Computed values

| formula | symmetry | case | method | remark | result | lab value |
|---|---|---|---|---|---|---|
| CoZrMg | Cmcm | pressurized to 3 GPa | r2SCAN | - | theoretical energy band gap 0.00 eV | - |
| Nb2AsP | R3m | - | PBEsol | - | ρλ figure of merit for basal-plane transport 10.47 10⁻¹⁶ Ω m²; Hill-averaged Poisson ratio 0.316; longitudinal wave velocity of the polycrystalline aggregate 6.086 km/s; polycrystalline transverse sound velocity 3.159 km/s; θ_D from the mean sound velocity 412.4 K | - |
| ZnRh2Nb | Immm | - | WC | - | electronic DOS in a window of about ±0.4 eV centered on the Fermi energy 0.782 states/eV per atom | - |
| HfZr3 | Pmm2 | - | PET-OMAD-S (machine-learned potential) | - | compression modulus 91 GPa | - |
| Al3CuNbTa | R3m | ε = +2% along [1-100], all other strain components zero | r2SCAN | - | average nearest-neighbor distance ⟨d_NN⟩ 2.613 Å; shortest Ta–X distance (X in the first shell) 2.883 Å; maximum first-shell bond length around tantalum 3.204 Å | - |
| In4P3Sb | Amm2 | +1.5% biaxial strain in the (100) plane | PET-MAD-S 1.6 (machine-learned potential) | without LO-TO splitting | highest Γ-point phonon frequency 299 cm^-1 | - |
| InB5P4As2 | P3m1 | - | r2SCAN | - | formation energy per atom -0.24 eV atom⁻¹ | - |
| ilmenite-type ZnTiO3 | R-3 | - | r2SCAN | - | theoretical energy band gap 3.48 eV | band gap 3.1 eV |